Simulation summary

Q: What does r2SCAN ΔSCF on r2SCAN+rVV10 geometries give for a surface Hf atom (bonded to 4 O and 2 F, and to O of the adsorbate; 3.4 Å below the adsorbate-free surface's top heavy atom) beside reacted MoO2Cl2 (split into ClMoO2 (on Hf and O) and Cl (on Hf)) on a-HfO2 (6.7 F/nm²) (0.84 nm⁻² coverage) (remark: its lab check passed, but had no case like this; one small patch, and a learned potential made the glass; the surface is metastable, as it has a lower form; its calibration, in a metal, may not carry over; other products may be lower; less sure for a transition metal in a compound)?
A: The Hf 4f7/2 XPS binding energy referred to the vacuum level of the surface before adsorption and calibrated to a single measured peak is 22.72 eV.

Task: estimate the r2SCAN with semicore states result for a Ga atom (bonded to 4 O at 1.82 to 1.88 Å) in amorphous InGaZnO4 quenched at 3 K/ps (defect-free, melt-quenched sample 5) (remark: such values missed their lab check; a learned potential made the glass).
Answer: ⁷¹Ga NMR quadrupolar coupling parameter C_Q 13.2 MHz

Q: What does ωB97M-V//r2SCAN+rVV10 give for the etch step (*O)Si(CH3)3 + HCl(g) → (*O)SiCl(CH3)2 + CH4(g) (HCl replacing CH3) on α-cristobalite SiO2(101) with 2.4 -OSi(CH3)3 nm⁻² and 2.4 OH nm⁻² (simulation cell with a 1.63 nm² cross-section parallel to the surface) (remark: r2SCAN+rVV10 missed its lab check on barriers)?
A: The barrier height measured from the adsorbed state is 1.87 eV, the E_TS − E_separated reactants is 1.42 eV, the E_TS − E_products(ads) is 2.85 eV and the largest cumulative energy rise from any state to a later one on the reaction and desorption pathway is 1.87 eV.

Q: What does rev-vdW-DF2 give for an adlayer of CH3O on Ru(10-15) (1.35 nm² cell) (remark: at best metastable in rev-vdW-DF2; a forced packing, past saturation)?
A: The ΔE_f per adsorbate at θ = 12.6 nm⁻² (ref. CH4(g), H2O(g), H2(g)) is 1.28 eV.